## GaP with 2×10¹⁶ cm⁻³ Mg at +0.6% strain
effective-mass theory with HSE06 parameters and dopant level results
remark: the next with an even envelope
splitting to the next level: 32.6 meV

## InP containing 1.1×10¹⁵ cadmium atoms per cm³ and subjected to +0.6% strain
VASP (r2SCAN) results
remark: the next with an even envelope
splitting to the next level: 28.2 meV

## silicon doped with gallium to 1×10¹⁵ cm⁻³ under a strain of +0.32%
VASP (r2SCAN) results
remark: the next with an even envelope
splitting to the next level: 23.6 meV

## germanium-doped GaAs with a dopant concentration of 1×10¹³ cm⁻³ under an applied strain of +0.3%
VASP (PBEsol) results
remark: the next with an even envelope
splitting to the next level: 9.98 meV